## V4C (Pm-3m)
DFT-PBEsol results
heat of formation: -0.1 eV per atom

## AuInSSe (R3m)
DFT-PBE results
heat of formation: -0.2 eV per atom

## ZrTiO4 (P-4m2)
DFT-PBE results
remark: doubtful: it includes the strain energy of another functional's geometry
heat of formation: -3.1 eV per atom
measured: ZrTiO4 (Pbcn): formation enthalpy -2024.1 kJ/mol, or -3.4964 eV/atom (298 K)

## ZnCd3SSe3 (R3m)
DFT (LDA) results
remark: doubtful: it includes the strain energy of another functional's geometry
heat of formation: -0.6 eV per atom

## Mg-Li-Sn compound MgLiSn (F-43m)
PW91 results
heat of formation: -0.1 eV per atom

## cobalt iron vanadium oxide (CoFe2VO6) (P-1)
PBE+U results
heat of formation: -1.7 eV per atom

## Cd-Co-Al compound CdCoAl4 (Pmma)
DFT-PBE results
remark: doubtful: it includes the strain energy of another functional's geometry
heat of formation: -0.2 eV per atom

## B2 CoFe (Pm-3m)
DFT-PBE results
heat of formation: -0.1 eV per atom

## SiIn (F-43m)
DFT-r2SCAN results
remark: doubtful: it includes the strain energy of another functional's geometry
heat of formation: 0.5 eV per atom

## AgBSn (P6_3/mmc)
DFT (LDA) results
heat of formation: 0.8 eV per atom

## Fe-Co-Pd compound Fe2CoPd2 (I4mm)
PET-OMat-S (machine-learned potential) results
heat of formation: 0.0 eV per atom

## Mo6SbTe8 (R-3)
DFT-PBE results
heat of formation: -0.1 eV per atom

## HgZn5S3Te3 (P3m1)
PET-MAD-S 1.6 (machine-learned potential) results
heat of formation: -0.6 eV per atom

## magnesium copper telluride (MgCu2Te2) (P-4m2)
DFT-r2SCAN results
heat of formation: -0.3 eV per atom

## titanium vanadium silicide (Ti3VSi4) (Pmmm)
DFT-PBEsol results
heat of formation: -0.6 eV per atom

## scandium aluminum carbide (ScAl3C3) (P-6m2)
DFT-PBEsol results
heat of formation: 0.3 eV per atom

## calcium manganese oxide (CaMnO2) (I4_1/amd)
DFT-r2SCAN results
remark: doubtful: it includes the strain energy of another functional's geometry
heat of formation: -2.5 eV per atom

## Pb4AlRuTa2O12 (I4/mmm)
DFT-r2SCAN results
heat of formation: -2.1 eV per atom

## CuBSi (P6_3/mmc)
MACE-MPA-0 (machine-learned potential) results
heat of formation: 0.4 eV per atom

## BaGa2B2 (I4/mmm)
MS2 results
remark: doubtful: it includes the strain energy of another functional's geometry
heat of formation: 0.3 eV per atom

## Ag-In-Sn compound Ag5In4Sn (Cm)
DFT (LDA) results
remark: doubtful: it includes the strain energy of another functional's geometry
heat of formation: 0.0 eV per atom

## Cu-Co-Pt-Ni compound CuCo3PtNi3 (P-4m2)
DFT-PBEsol results
heat of formation: 0.0 eV per atom

## cadmium zinc oxide (CdZn5O6) (R3)
DFT-r2SCAN results
remark: doubtful: it includes the strain energy of another functional's geometry
heat of formation: -1.6 eV per atom

## Cd4SeTe3 (R-3m)
PET-OMAD-S (machine-learned potential) results
heat of formation: -0.3 eV per atom

## AlInPSb (P3m1)
PET-OMat-S (machine-learned potential) results
heat of formation: -0.2 eV per atom

## platinum silicide (Pt2Si) (P6_3/mmc)
DFT-PBE results
heat of formation: -0.4 eV per atom
measured: Pt2Si (I4/mmm): formation enthalpy -213 kJ/mol (298 K)

## Sc2Bi2As3Br3 (C2/m)
PBE+D3(BJ) results
heat of formation: -0.9 eV per atom

## ordered TiS0.5Se1.5 (P3m1)
optB88-vdW results
remark: doubtful: it includes the strain energy of another functional's geometry
heat of formation: -1.2 eV per atom

## BiCrSrPbSe6 (F-43m)
DFT-PBE results
heat of formation: -0.4 eV per atom

## ZrGeO4 (P-4m2)
DFT-PBEsol results
heat of formation: -2.4 eV per atom

## ordered ZrS1.25Se0.75 (Pm)
DFT-PBE results
remark: doubtful: it includes the strain energy of another functional's geometry
heat of formation: -1.5 eV per atom

## SnHf2SiO8 (I-4m2)
LAK results
remark: doubtful: it includes the strain energy of another functional's geometry
heat of formation: -3.1 eV per atom